Within DFT-LDA, PdNi3 [R-3m] is found to have a DOS within ~0.2 eV of EF of 1.662 states/eV per atom, a mean magnitude of the group velocity on the Fermi surface of 2.549 10⁵ m/s, a spin polarisation near the Fermi level of -76.81 % and a largest atomic spin magnetic moment of 0.734 μB.

Within GLLB-SC, ordered Sn0.5Ge0.5Si2N4 [Pm, #6] (under uniaxial strain of +3% in the [001] direction) is found to have a calculated VBM–CBM gap of 4.5 eV.

SnSi2Ge3 [Imm2, #44] was studied in GFN1-xTB (tight binding), where its cell volume per atom equals 24 A^3/atom.

Within DFT (r2SCAN), ordered In0.5Sc0.5N [Cm, #8] is found to have a compression modulus of 142 GPa.

Within DFT (PBE), CuMg5O6 [C2/m, #12] (remark: doubtful) is found to have a DOS within ~0.4 eV of EF of 0.220 states/eV per atom and a spin polarisation near the Fermi level of -86.22 %.

NbPbSr2O6 [P4/mmm, #123] was studied in SevenNet-l3i5 (machine-learned potential), where its lowest Γ-point phonon frequency excluding acoustic modes (imaginary reported as negative) equals -155.5 cm⁻¹.

CaMgRb2F6 [Fm-3m] (+1% uniaxial strain along [001], other dimensions held) was studied in HSE06@PBE, where its calculated VBM–CBM gap equals 8.8 eV.

Within DFT (PBE), silver(I) phosphate [C2/c, #15] (-2% biaxial strain parallel to (010)) is found to have a cell parameter a of 10.06 angstrom, a b of 5.132 angstrom, a c of 9.874 angstrom, a density of 6.094 g/cm^3, a mean NN distance of 1.819 angstrom and a min. P–1NN distance of 1.564 angstrom. Experiment gives unstrained Ag3PO4 (cubic, P-43n) a density of 6.37 g/cm³ (298 K).

W3Nb3C2N4 [Cm, #8] (+1.5% biaxial strain parallel to (001)) was studied in DFT (r2SCAN), where its cell parameter a equals 12.47 angstrom, its b equals 2.981 angstrom, its c equals 7.510 angstrom, its density equals 11.80 g/cm^3, its mean NN distance equals 2.175 angstrom and its min. N–1NN distance equals 2.170 angstrom.

Within SevenNet-0 (machine-learned potential), AlGaScN3 [I4mm, #107] is found to have a cell volume per atom of 10 A^3/atom.

AlInScN3 [Imm2, #44] (under uniaxial strain of -1.5% in the [001] direction) was studied in SevenNet-l3i5 (machine-learned potential), where its cell volume per atom equals 11 A^3/atom.

Within EAM (force field), Au [R-3m] is found to have a lowest Γ-point phonon frequency excluding acoustic modes (imaginary reported as negative) of 40.98 cm⁻¹.